Crystal  System  Theory  Remark  Result
bilayer of GaSe-type GaInS2 (S-In-Ga-S from the bottom) on ZrS2 midway between AbC AbbA and AbC BccB stacking  sites labeled bottom to top, uppercase for anions and lowercase for cations, strained to the same lattice parameter  LDA  not checked against measurements  energy relative to AbC AbbA stacking 22.71 meV per unit cell; interlayer separation measured between the facing planes of atoms 2.956 Å; Δφ (electrostatic potential in vacuum, above minus below) 448.7 mV
a bilayer of GaSe-type GaInSe2 (Se-Ga-In-Se from the bottom) on SnSe2 in AbC BccB stacking  sites lettered from the bottom, anions in capitals, strained to a common lattice  LDA  not checked against measurements  energy relative to AbC AbbA stacking 10.79 meV per unit cell; interlayer separation measured between the facing planes of atoms 2.950 Å; Δφ (electrostatic potential in vacuum, above minus below) -121.0 mV; interlayer shear mode of rigid layers 15.4 cm^-1; layer-breathing mode (LBM) frequency for rigid layers 27.8 cm^-1
parallel bilayer of GaSe-type AlSe on ZrS2 with its upper layer shifted 5/12 of the cell's long diagonal from AbC CaaC stacking  site letters ordered from the bottom, upper-case letters for anions, strained to a shared in-plane lattice, AbC AbbA configuration at 1/3  r²SCAN+rVV10  not checked against measurements  energy relative to AbC AbbA stacking 9.12 meV per unit cell; interlayer separation measured between the facing planes of atoms 3.230 Å; Δφ (electrostatic potential in vacuum, above minus below) 101.7 mV
bilayer of GaSe-type GaInS2 (S-Ga-In-S from the bottom) on SnSe2 in AbC BccB stacking  sites labeled bottom to top, uppercase for anions and lowercase for cations, strained to the same lattice parameter  LDA  not checked against measurements  energy relative to AbC AbbA stacking 6.71 meV per unit cell; interlayer separation measured between the facing planes of atoms 2.952 Å; Δφ (electrostatic potential in vacuum, above minus below) -276.5 mV; interlayer shear mode of rigid layers 15.5 cm^-1; layer-breathing mode (LBM) frequency for rigid layers 28.6 cm^-1
bilayer of GaSe-type Ga2SeTe (Te-Ga-Ga-Se from the bottom) on ZrSe2 in AbC BccB stacking  sites labeled bottom to top, uppercase for anions and lowercase for cations, strained to the same lattice parameter  r²SCAN+rVV10  not checked against measurements; rough, as the gap is nearly or fully closed  energy relative to AbC AbbA stacking 13.23 meV per unit cell; interlayer separation measured between the facing planes of atoms 3.408 Å; Δφ (electrostatic potential in vacuum, above minus below) -268.7 mV; interlayer shear mode of rigid layers 11.0 cm^-1; layer-breathing mode (LBM) frequency for rigid layers 26.4 cm^-1; Δne transferred from the lower to the upper layer -2.19 ×10¹² cm⁻²